r²SCAN predicts that Pt3CrLa2As4 (space group P-4m2) has a mean Bader basin volume (La) of 21.6 Å³, a mean Bader basin volume (Cr) of 13.8 Å³, a mean Bader basin volume (Pt) of 22.0 Å³ and a mean Bader basin volume (As) of 19.0 Å³.

r²SCAN predicts that Mg2BiSbO6 (space group R3) has a mean Bader basin volume (Bi) of 17.4 Å³, a mean Bader basin volume (Mg) of 4.8 Å³, a mean Bader basin volume (Sb) of 9.4 Å³ and a mean Bader basin volume (O) of 14.1 Å³.